Simulation summary

Formula  Symmetry  Theory  Cell volume per atom [A^3/atom]
ScB3N4  Pm  LDA  7.9